{"compound": "Ag₂SbAlSe₄", "space_group": "I-4, tetragonal", "method": "DD-PBE0", "calculated Eg [eV]": 1.55}
{"compound": "Cu6Zn2N", "space_group": "P4/mmm", "method": "r²SCAN", "calculated Eg [eV]": 0.00}